Computed values

With r²SCAN+rVV10, we obtain for monoclinic Au3AgRb2I8 (No. 15) a net spin moment of 0.00 μB/atom.